Calculated properties

According to DFT-PBEsol, rhombohedral Mn7Nb6 [R-3m] has a lattice constant a of 4.812 Å, a lattice constant c of 26.58 Å, a density of 8.803 g/cm³, a mean distance to the nearest neighbour of 2.526 Å and a shortest distance between two atoms of 2.375 Å. According to r2SCAN+D3(BJ), monoclinic Pt2SSe2Te [Cm] has a lattice constant a of 12.28 Å, a lattice constant b of 3.762 Å, a lattice constant c of 12.68 Å and a β of the conventional cell of 117.5 °. At the DFT-r2SCAN level, a neutral selenium-site vacancy (V_Se) in rhombohedral InSe3Y [R3c] (relative to the pure elements, supercell of 30 atoms) shows a defect formation energy of 2.32 eV. At the DFT-PBEsol level, the (101) surface plane of tetragonal Al3Cu2Ru [P4/mmm] (thickness t = 14.2 Å) shows a density of states within about 0.2 eV of the Fermi level of 0.338 states/eV per atom. At the DFT-HSE06 level, the (100) surface plane of orthorhombic K2O4PTl [Imm2] (thickness t = 14.2 Å) shows a surface energy of 0.40 J/m². At the DFT-HSE06 level, thallium on the cadmium site (Tl_Cd) in monoclinic CdTe3Zn2 [Cc] (site fraction 1/6) (remark: doubtful) shows a net spin moment of the cell of 0.500 μB and a largest spin moment on one atom of 0.095 μB. According to HISS, tetragonal NbRu4Y3 [P4/mmm] has a theoretical band gap of 0.00 eV. According to DFT-PBEsol, orthorhombic MgO4Os [Cmmm] has a bulk modulus of 161 GPa. According to DFT (LDA), Pd substituting for Co (site 1 of 5) in IrCo9 [P-6m2] (11.1% Pd) has a density of states within about 0.4 eV of the Fermi level of 1.144 states/eV per atom, a spin polarisation near the Fermi level of -25.66 %, a net spin moment of the cell of 12.76 μB and a largest spin moment on one atom of 1.714 μB. According to DFT-r2SCAN, a neutral nickel-on-gold antisite (Ni_Au) in rhombohedral Au2Ni3Sn2 [R-3m] (cell size N_atoms = 28) has a mean outward shift of the defect site's first shell of neighbours of -0.074 Å and a largest shift of a host atom of 0.134 Å. At the DFT-PBEsol level, rhombohedral In4O9Sr3 [R32] shows a volume of 14.6 Å³ per atom. At the optPBE-vdW level, the (100) surface of ScRuNiSi2 [I-4m2] (11.5 Å film) shows a work function of 4.60 eV.